We ran HSE06 on r2SCAN+rVV10 geometries on a free-standing (001) film of 3 cation layers cut from polar orthorhombic (Pca21) ZrO2 (polar axis c, bare, faces named by its polarization as cut) (remark: not checked against measurements) and found that its parent-crystal ΔE vs. bulk monoclinic (P21/c) is 62.7 meV per cation.
We ran LDA on r2SCAN+rVV10 geometries on an unsupported 8-cation-layer HfO2 (100) slab cleaved from the tetragonal P42/nmc phase (indexed with a = 3.6 Å, b = 3.6 Å, c = 5.2 Å, O adatoms in a peroxo configuration, 3 per 37 Å² cell on each face) (remark: not checked against measurements) and found that its parent-crystal ΔE vs. bulk monoclinic (P21/c) is 114.6 meV per cation.